First-principles data

1. cubic Y2O3 [Ia-3], Ca on Y's site next to N on O's site, charge +1, spin 1/2, on the Y site with 6 O at a mean 2.28 Å, about C1 symmetry, nucleus: Ca with 5 O at 2.27 to 2.33 Å and 1 N at 2.36 Å, part of the defect, 2.36 Å from the atom with the most spin: hybrid DFT (HSE06) (remark: the isotropic part lacks core polarization) ⁴³Ca principal hyperfine constant A1 (smallest in magnitude) -1.32 MHz, ⁴³Ca principal hyperfine constant A2 (middle in magnitude) 2.52 MHz, largest-magnitude principal value of the ⁴³Ca hyperfine tensor 3.00 MHz